## Sn2CdBeAs4 (I-42m)
PBE0 results
calculated width of the largest electronic gap close to E_F: 1.371 eV
calculated HOMO-LUMO gap: 1.371 eV